First-principles data

compound & case & method & remark & A_iso(¹⁷⁷Hf) [MHz] & dipolar ¹⁷⁷Hf hyperfine coupling constant T (A∥ = a_iso + 2T) [MHz] \\
\hline
baddeleyite-type HfO2 & magnesium–tantalum defect pair (MgHf–TaHf), charge 0, spin 1/2, about C1 symmetry, nucleus: Hf with 7 O at 2.03 to 2.21 Å, 2.17 Å from the atom with the most spin & DD-PBE0 on HSE06 geometries & this charge is never the stable one; the isotropic part lacks core polarization & -18.7 & -0.85 \\